DFT results

Ga₂Ca₃Ge₂ (Immm, no. 71) / GGA-PBEsol / Debye temperature from elastic constants: 349.2 K
ZnCdMg₂Se₄ (P3m1, no. 156), neutral vacancy on the Cd sublattice, supercell of 32 atoms / GGA-PBEsol (remark: doubtful) / net spin magnetization integrated over the cell: 0.106 μB / largest on-site spin moment: 0.031 μB
PtCoMo₆ (P4/mmm, no. 123), neutral vacancy on the Co sublattice, supercell of 32 atoms / r²SCAN / DOS near EF (about ±0.4 eV): 0.838 states/eV per atom / spin polarization near EF: -9.21 % / net spin magnetization integrated over the cell: 4.955 μB / largest on-site spin moment: 1.627 μB
ZrS3 (P21/m), sheet, 1 layer / PET-OMat-S+D3(BJ) (machine-learned potential) / energy of cleavage: 0.4 J/m^2
(010)-oriented La₃NTeSe surface (P2₁/m, no. 11), 6.3 Å thin film / SCAN+rVV10 / DOS near EF (about ±0.2 eV): 0.738 states/eV per atom
La₈As₄PSe₃ (R3̄m, no. 166), substitutional K impurity at the La site (next to 3 As and 3 Se), 1 in every 16 substituted / mBEEF / DOS near EF (about ±0.4 eV): 0.309 states/eV per atom
GaCo₈ (I4/mmm, no. 139) / SOGGA / net magnetic moment μ: 1.3 Bohr magnetons per atom
(100)-oriented Cd₂BeSeTe₂ surface (I4̄m2, no. 119), 10.6 Å thin film / rev-vdW-DF2 (remark: doubtful: it includes the strain energy of another functional's geometry) / γ_surf: 0.4 J/m^2
AlInSe₂ (R3m, no. 160), neutral vacancy on the Se sublattice (site 2 of 2), 28-atom supercell, referenced to the pure elements / r²SCAN / formation enthalpy: 2.2 eV
Ac₂Li₆As₃P (Cm, no. 8) / PET-OMat-S (machine-learned potential) / formation energy per atom: -1.0 eV atom⁻¹
Hf3Ir2RhAl3 (P-62m) / HSE (remark: doubtful: it includes the strain energy of another functional's geometry) / formation energy per atom: -1.1 eV atom⁻¹
SnSrS₃ (Cmcm, no. 63) / optB86b-vdW / calculated max. energy gap near EF: 0.221 eV / calculated occupied-unoccupied gap: 0.221 eV